Simulation summary

* CuSn2As3(110) slab in Cc: r²SCAN E_surf 0.7 J/m^2
* CaAlB3O7 in Cmme: r²SCAN total magnetic moment per atom 0.0 μB per atom
* ScAlGe in Cmcm: r²SCAN, at 300 K with vibrations V(300 K) from r2SCAN with phonon contributions 18.11 Å³ per atom
* Y2Zr3Si4 in P21/c: r²SCAN total magnetic moment per atom 0.0 μB per atom